Simulation summary

stannite SnCdCu2Te4 was studied in r2SCAN+rVV10, where its magnetization M equals 0.00 Bohr magnetons per atom.